Crystal; Symmetry; Case; experimental value; Method; Remark; Result
hexagonal Hf2InN; P63/mmc; -; -; r²SCAN; -; "density ρ 12.05 g/cm^3; E_compound − E_competing phases -27 meV per atom; cohesive energy (E_coh) 6.11 eV/atom; DOS(EF) 0.36 per eV per atom"
tetragonal Sc4CoPt(301) surface; I422; -; -; r²SCAN; -; γ_surf 1.5 J/m2
monoclinic Ba3Zn2Sb4; C2/m; -; -; r²SCAN+rVV10; -; "modulus of rigidity 22 GPa; Young's modulus of elasticity 55 GPa"
LaCuOTe; P4/nmm; gap: HSE06, wavelength: 589, thickness: 500; -; r²SCAN with spin-orbit coupling, by independent particles and with the shift to HSE06's gap; -; "spread in the absorption edge across light polarizations with SOC 0.80 eV; upper limit of solar power conversion efficiency (PCE) for a 500 nm film with SOC included 15.1 %; independent-particle electronic dielectric constant ε∞ with SOC 7.52"
Mg7NiO8; P4/mmm; -; -; r²SCAN+U; -; "r²SCAN+U fraction of the positive part of CTE(300 K) compensated by modes with γi < 0 0.00 %; αV/3 (r2SCAN+U, full QHA, 300 K) 10.9 ppm/°C"
orthorhombic NaGd4S5; Immm; temperature: 300, mass of: S, mass: 128.0; -; Boltzmann equation in r²SCAN, with S's mass set to 128; "without scattering by electrons or spins; metallic, and in good metals electrons carry most of the heat; the lattice part leaves out scattering by electrons, so may be too high"; "average lattice thermal conductivity at 300 K (BTE, r2SCAN) with the atomic mass of one element changed 11.01 W/(m K); maximum directional κL at 300 K from the r2SCAN phonon Boltzmann transport equation with one element's mass modified 15.27 W/(m K); lowest directional κL at 300 K (r2SCAN, phonon BTE, mass of one element altered) 6.61 W/(m K); ratio of κph along the most conductive direction to that along the least conductive at 300 K with one element assigned a different mass (Boltzmann transport, r²SCAN meta-GGA) 2.31; orientationally averaged lattice thermal conductivity κl at 300 K with monoisotopic elements and mass substitution on one species (Peierls–Boltzmann equation, r2SCAN) 11.27 W/(m K); lattice thermal conductivity along the a axis at 300 K from the Boltzmann transport equation in r2SCAN with the atomic mass of one element changed 11.17 W/(m K)"
rhombohedral Hf2ZrC2; R-3m; -; -; the Boltzmann equation for a metal (r²SCAN, scaled by Ziman's formula, with PBEsol's spin-orbit correction); -; phonon contribution to the resistivity at 77 K from Ziman's formula with the r2SCAN functional and any spin-orbit coupling (SOC) correction 3.93 uOhm cm
orthorhombic SrZnGa; Imm2; -; -; r²SCAN; -; magnetic moment per atom 0.0 Bohr magnetons per atom
monoclinic Mg2Cd2Te3Se; C2; -; -; DD-r²SCANH with spin-orbit coupling; -; calculated band gap 2.6 eV
orthorhombic LaS5; Cmcm; -; -; r²SCAN, intrinsic part, bands filled at 300 K; -; "r2SCAN spin Hall conductivity with spin polarization parallel to the spin current 69 ħ/e S/cm; spin Hall conductivity (r2SCAN) 74 ħ/e S/cm"
triclinic K4MnO4; P-1; -; -; r²SCAN; -; calculated band gap 0.9 eV
hexagonal GdFe4B(20-21) surface; P6/mmm; -; -; r²SCAN; -; γ_surf 2.2 J/m2
tetragonal PbLa2Se4; I-42d; -; PbLa2Se4 (I-43d): band gap = 1.26 eV (p-type); HSE06; -; calculated Eg^dir 2.54 eV
orthorhombic Mg2AsN3; Cmc21; -; -; DD-r²SCANH with spin-orbit coupling; -; DD-r²SCANH Eg(min. direct) − Eg(fundamental) 0.12 eV
monoclinic Cu2ZnGeTe2S2; C2; -; -; r²SCAN's bands fitted to HSE06's (with spin-orbit coupling); -; electronic band gap used (HSE06 hybrid functional, spin-orbit effects included) 1.00 eV
orthorhombic ScCo2Sn2(010) surface; Pmmn; -; -; r²SCAN; -; γ_surf 1.2 J/m2